{"formula": "NiCo2TiSi2", "sg": "Pmn21", "case": "(100) surface, 7.2 Å thick layer", "xc": "PBEsol", "mean density of states in a window of roughly ±0.2 eV centred on E_F [states/eV per atom]": 0.768}